First-principles data

With rev-vdW-DF2, we obtain for an ordered monolayer of the carboxylic acid C11H5F17O2 (R-COOH → RCOO* + H*, R = 1H,1H,2H,2H-perfluorodecyl, H* on a surface anion) on adsorbate-free α-Al2O3(1-102) (molecular coverage 3.08 nm⁻², 3 per periodic cell) (remark: this kind of calculation missed its lab check) a monolayer thickness (from the uncoated surface's top atom to the molecules', not counting H) of 12.8 Å. With rev-vdW-DF2, we obtain for the band of the Ge-O stretch of OH bonded to Ge (2 modes per cell) at the reacting site after the step O-H* + MoO2Cl2 → O-MoO2Cl* + HCl on fully passivated Ge(100)-2×1 with one OH on each dimer atom along one side of the row and one H on each along the other (1.3 nm² surface cell) (remark: not checked against measurements; the product may have lower forms) an infrared intensity (per cell, field normal to the surface) of 28 km/mol. With RPBE//r2SCAN+rVV10, we obtain for the reaction O-H* + Ta(NMe2)5 → O-Ta(NMe2)4* + HNMe2 (first ligand exchange) on hydroxylated m-ZrO2(-111) surface bearing 2.3 terminal and 2.3 bridging OH plus 2.3 H2O per nm² (1.33 nm² supercell) (remark: not checked against measurements) an adsorption energy before reaction (negative if bound) of 0.86 eV, a reaction energy (from the separated reactants to the separated products) of 0.53 eV, a reaction energy (from the separated reactants to the separated products, at the best site found) of 1.28 eV, a reaction energy (from the separated reactants to the adsorbed products, before desorption) of 1.25 eV and a desorption energy of the gaseous product of -0.72 eV. With r2SCAN on HSE06 geometries, we obtain for the (V(O) + S(O)) complex in alpha-quartz silica (charge -1, spin 1/2, about C1 symmetry, nucleus: O with 2 Si at 1.60 to 1.62 Å, 3.17 Å from the atom with the most spin) (remark: a lower, rearranged state exists; in a test radical the isotropic part was over 25% off the all-electron value) an isotropic ¹⁷O hyperfine coupling a of -22.7 MHz and an axial ¹⁷O hyperfine coupling b (A∥ = a + 2b) of -1.75 MHz. With DFT-r2SCAN, we obtain for a Zn atom (bonded to 4 O; 2.76 Å from the defect) at an O vacancy with one H 3.5 Å away (charge -1; as H on metal; the missing O was bonded to 1 In and 3 Zn; the metals nearest to the vacant site are In at 1.6 Å, Zn at 1.9 Å, Zn at 2.6 Å, Zn at 2.6 Å and Zn at 3.0 Å) in amorphous indium zinc oxide with an atomic In:Zn ratio of 1:5 (remark: such values missed their lab check; a learned potential made the glass; metals trap two of the electrons, and in HSE06 such forms are almost never as stable as charge +1; includes a lasting rearrangement of the glass) a quadrupole coupling C_Q of ⁶⁷Zn of 33.0 MHz and a field-gradient asymmetry η of 0.41. With PBE0-D3(BJ)/SMD//B3LYP-D4 with no outer waters, we obtain for the ligand-exchange equilibrium [Zn(C2H8N2)2(H2O)2]²⁺ + C2H8N2 ⇌ [Zn(C2H8N2)3]²⁺ + 2 H2O in water (ligand, in any protonation state: ethylenediamine) (remark: the same calculation in ωB97M-V/SMD missed its lab check; the method's mean absolute error on like measurements is 10.0 log units) a log10 of the binding constant at 25 °C of 8.6. Calculations on a Zn atom (bonded to 4 O at 1.89 to 2.01 Å) in amorphous In-Ga-Zn-O (In:Ga:Zn = 1:3:6) (non-defective cell, melt-quench realization 7) with HSE06 on r2SCAN geometries (remark: such values missed their lab check; a learned potential made the glass) yield a quadrupole coupling C_Q of ⁶⁷Zn of 18.9 MHz. Calculations on the (N(O) + Mg(Zn)) complex in IGZO [#10] (ordered-cation cell, O site, neighbours 2 Ga + 2 Zn, d_avg = 1.99 Å, M = 1 μB (q = +2), M = 0 μB (q = +1), metastable at q = +1) with HISS (remark: one charge is never the lowest (negative U); the pair isn't bound at some charges; this method missed its lab check) yield a transition level above valence band (+2/+1) of 2.06 eV and a transition level below conduction band (+2/+1) of 1.98 eV. With r2SCAN with HSE06 band edges, we obtain for Ni(Si) in zirconium silicate [#141] (remark: the carriers may be the host's own; a charge may not be stable; this method missed its lab check) a lowest stable charge of -3 e. With DFT-HSE06, we obtain for substitutional S at the C site near the interface between SiO2 and the polar faces of 4H-SiC (1.2 Å from the SiO2/4H-SiC(0001) interface (Si face, interface 1), on the SiC side, site bonded to 4 Si) (remark: one site in one model; this method missed its lab check) a transition level above valence band of 4H-SiC (+2/0) of 2.56 eV, a transition level below conduction band of 4H-SiC (+2/0) of 0.58 eV, a transition level above valence band of amorphous SiO2 (+2/0) of 4.72 eV and a transition level below conduction band of amorphous SiO2 (+2/0) of 2.75 eV. Calculations on SiH3SiHSiH3 adsorbed on Si-terminated tetragonal MoSi2(112) precovered with 4.0 N(CH3)2 per nm² (1.24 nm² cell) with RPBE//rev-vdW-DF2 (remark: the same calculation in rev-vdW-DF2 missed its lab check on clean surfaces) yield a formation energy (against SiH4(g) and H2(g)) of 1.82 eV and a change in adsorption energy from the clean surface (positive if weaker) of 2.10 eV. Calculations on an O atom (bonded to 2 In and 1 Zn; 1.63 Å from the defect) at interstitial H (charge -1; as a hydroxyl; nearest metals Ga at 2.3 Å, In at 2.7 Å, Zn at 2.7 Å, In at 2.9 Å and In at 3.0 Å) in amorphous In-Ga-Zn-O (In:Ga:Zn = 2:1:3) with DFT-r2SCAN (remark: such values missed their lab check; a learned potential made the glass; the structure isn't a minimum in HSE06; it may ionize in a larger cell; metals trap two of the electrons, and in HSE06 such forms are almost never as stable as charge +1) yield a quadrupole coupling C_Q of ¹⁷O of 3.34 MHz and a field-gradient asymmetry η of 0.84. With r2SCAN+rVV10, we obtain for a surface Ru atom (bonded to O and 9 Ru, and to 2 C and Co of the adsorbate; 1.0 Å below the adsorbate-free surface's top heavy atom; one of 3 alike) beside intact adsorbed Co(CO)3(NO) on O-precovered Ru(0001) (0.25 ML, hcp sites, 2×2) (adsorbate coverage of 0.99 per nm²) a bond length Ru-O of 2.05 Å, a shortest bond length Ru-Ru of 2.72 Å, a longest bond length Ru-Ru of 2.79 Å, a bond length Ru-C (to the adsorbate) of 2.17 Å and a bond length Ru-Co (to the adsorbate) of 2.60 Å. Calculations on the (Sn(Hf) + Si(Hf)) complex in monoclinic hafnium oxide (charge +1, spin 1/2, about C1 symmetry, nucleus: Si with 4 O at 1.64 to 1.67 Å, part of the defect, 2.84 Å from the atom with the most spin) with r2SCAN on HSE06 geometries yield a net spin on the atom (in its Voronoi cell) of -0.006 electrons. Calculations on the etch step (*N)2(*NH)SiH + H2O(g) → (*N)2SiH(OH)···*NH2 (H2O adding across the Si-N back bond (to *NH)) on β-Si3N4(0001) at 6.0 Si-H/nm² plus 6.0 NH/nm² (cell area 1.50 nm²) with RPBE//r2SCAN+rVV10 (remark: not checked against measurements) yield an adsorption energy before reaction (negative if bound) of 0.04 eV and a reaction energy (from the separated reactants to the product) of 1.02 eV. With PBE0-D3(BJ)/SMD//B3LYP-D4, we obtain for H3O⁺-assisted cleavage of the Al–N bond by HF in water for the Al(OH)F(H2O)-NHAl(OH)2(H2O) cluster model of AlN (reactants plus 3 explicit H2O, preformed etchant complex conc. 1 M, incoming group attaches to the metal first) (remark: this method missed its lab check; includes the metal's uptake of water; the metal may hold too few waters; forms with a further bridge, which can be much lower, were left out) a Gibbs energy of the reactant complex relative to the separated reactants (25 °C) of -55.2 kJ/mol, a Gibbs energy of the first transition state relative to the separated reactants (Al-F forms, 25 °C) of -42.1 kJ/mol, a Gibbs energy of the intermediate relative to the separated reactants (with the bond whole and a new group other than water on the metal, 25 °C) of -75.7 kJ/mol, a Gibbs energy of the second transition state relative to the separated reactants (Al-N breaks, 25 °C) of -14.9 kJ/mol and a Gibbs energy of the product complex relative to the separated reactants (25 °C) of -130.9 kJ/mol. Calculations on Au migration by the interstitial mechanism in TaN [P-6m2] with optB86b-vdW on r2SCAN geometries (remark: not checked against measurements) yield a migration barrier (within the (001) plane) of 2.76 eV, a upper bound on the migration barrier (in all three dimensions) of 4.67 eV, a solution energy at the highest saddle (against bulk Au) of 16.34 eV, an energy of the true interstitial above the lowest form, where it takes a host atom's site of 1.92 eV and a migration barrier as a true interstitial, never resting on a host atom's site of 1.91 eV. With ωB97X-D3(BJ), we obtain for the reactant complex of the gas-phase oxidative addition Rh(Me-amd)(CO) + HF → RhH(Me-amd)F(CO) (singlet; Me-amd: N,N'-dimethylacetamidinate) an entropy at 298 K and 1 bar relative to the separated reactants of -132.3 J/(mol K) and a total Hirshfeld charge on the first reactant's atoms of 0.16 e. Calculations on Pd(Al) in ordered In0.5Al0.5P [#115] with r2SCAN with HSE06 band edges (remark: less sure for a partly filled d or f shell) yield a transition level above valence band (+1/0) of 0.42 eV, a transition level below conduction band (+1/0) of 1.85 eV, a transition level above valence band (0/-1) of 0.90 eV, a transition level below conduction band (0/-1) of 1.37 eV, a transition level above valence band (-1/-2) of 1.65 eV and a transition level below conduction band (-1/-2) of 0.61 eV. With RPBE//rev-vdW-DF2, we obtain for Ir(100) with adsorbed cyclo-CCCHCHCH (remark: the same calculation in rev-vdW-DF2 missed its lab check) a formation energy (against CH4(g) and H2(g)) of 6.35 eV. With detailed balance with unit sticking on rev-vdW-DF2, we obtain for AlH(CH3)I adsorbate on Al/Cu-terminated η2-CuAl(001) slab (axes b < c < a) (remark: this method missed its lab check on binding energies) a log10 of the desorption rate constant in s⁻¹ (200 °C) of -4.8, a log10 of the desorption rate constant in s⁻¹ (300 °C) of -0.9 and a log10 of the desorption rate constant in s⁻¹ (400 °C) of 1.8. Calculations on Ir(N) in N3Nb4 [#139] (most stable of the symmetry-inequivalent sites) with RPBE on r2SCAN geometries (remark: not checked against measurements) yield a solution energy (against bulk Ir and N2) of 6.17 eV. With DD-r2SCAN, we obtain for Zn on Ti's site in rutile TiO2 [P42/mnm] (net spin 1 μB at charge -1 and 0 μB at charge -2) (remark: one charge is never the lowest (negative U); depends on the cell's size; such values missed their lab check) a vertical emission energy if radiative (electron capture at charge -1) of 1.62 eV. With rev-vdW-DF2, we obtain for CH3CH(CH3)OH* dissociation to CH3C(CH3)OH* + H* on C6H6/Mo(110) with 1.7 C6H6 species/nm² (supercell area of 1.75 nm²) (remark: this method missed its lab check on clean surfaces' barriers; any barrier to entering the layer is left out) an energy of the transition state relative to the gas-phase reactant of 0.10 eV. With r2SCAN+rVV10, we obtain for non-polar o-HfO2 (Pbcn) containing La on 6.25% of the cation sites, charge-balancing vacancies on 1.56% of the O sites and excess uncompensated vacancies on 3.12% of the O sites (unstressed, disorder represented by a single Hf30La2O61 quasirandom cell) (remark: an electronic state is unsure) an effective coordination number of La of 5.6, a mean bond length of La of 2.410 Å, an effective coordination number of Hf of 5.6, a mean bond length of Hf of 2.077 Å, an effective coordination number of O of 2.8 and a mean bond length of O of 2.082 Å. Calculations on a Zr atom (in C6H18N3Zr; bonded to 3 N, and to N of the surface) of the adsorbed product of the step Zr(NMe2)4 → Zr(NMe2)3* + NMe2* on bare (100) face of TiN (adsorbate coverage of 0.86 per nm²) with r2SCAN on r2SCAN+rVV10 geometries (remark: the program warned about the relaxation's electronic state; the product may have lower forms) yield a Bader charge of Zr (ground state) of 2.08 e, a Bader charge of Zr (with the core hole, counting its charge) of 1.73 e and an adsorbate's gain of Bader electrons with the core hole (which overstates the charge transfer) of 1.19. With rev-vdW-DF2, we obtain for MoSSe bilayer sliding from AbA BcB to AbA CaC stacking, lower layer S-Mo-Se and upper layer Se-Mo-S from the bottom (4 GPa pressure applied perpendicular to the layers, first letter is the lowest site, anion sites in capitals) (remark: not checked against measurements; sensitive to the choice of valence shells) an energy of a shear domain wall (Frenkel-Kontorova model) of 1.434 eV/nm, an energy of a tensile domain wall (Frenkel-Kontorova model) of 2.300 eV/nm and a width of a tensile domain wall (Frenkel-Kontorova model) of 3.95 nm. Calculations on Ga on Si's site next to Sc on Si's site in 4H-SiC [P63mc] (4H polytype, charge -1, spin 1/2, on the hexagonal site of Si and the quasi-cubic site of Si, about Cs symmetry) with DFT-HSE06 yield a net spin on all the C atoms of 0.87 electrons, a net spin on all the Ga atoms of 0.00 electrons, a net spin on all the Sc atoms of 0.10 electrons and a net spin on all the Si atoms of 0.02 electrons. With DFT-r2SCAN, we obtain for Cl on O's site in amorphous In2O3 (at an O site originally bonded to In at 2.10 Å, In at 2.18 Å, In at 2.21 Å, In at 2.22 Å) (remark: a learned potential made the glass; not checked against measurements; one site in one model; includes a lasting rearrangement of the glass) a reaction energy of filling the O vacancy (negative if favourable) (from ½Cl2, charge +2 when empty and +1 when filled, Fermi level at the conduction band minimum) of -0.92 eV. With G0W0 from r2SCAN + r2SCAN relaxation energies, we obtain for interstitial Au in B-Nb2O5 [C2/c] (remark: a lower state may be missing; spin-orbit coupling matters here, and is left out; less sure for a partly filled d or f shell; the host's gap is unsure; not converged with the cell's size; not checked against measurements) a transition level above valence band (+3/+1) of 1.63 eV. With ωB97X-D3(BJ), we obtain for gaseous BMe2(acac)⁻ (doublet, anion of: (acetylacetonato)dimethylborane) a O-B-O angle of 109 degrees. Calculations on a Si dangling bond (backed by two Si and one Ge, a centre of the Pb family) with B in place of the Si near the interface of SiO2 on Si0.75Ge0.25(001) strained to Si (0.9 Å into the Si0.75Ge0.25 from interface 1) with DFT-r2SCAN (remark: one site in one model; one charge is only metastable; the same calculation in HSE06 missed its lab check) yield a transition level above valence band of Si0.75Ge0.25 (0/-1) of 0.60 eV.